Calculated properties

chalcopyrite zinc tin diphosphide; r2SCAN meta-GGA; minimum Zn–P interatomic distance: 2.38 Å; minimum Sn–P interatomic distance: 2.52 Å